r2SCAN+U+V (U and V by linear response) gives Mg$_3$CdV$_4$F$_{16}$ (Imm2) (element: V) a maximum local magnetic moment (r2SCAN+U+V) of 2.32 μ_B.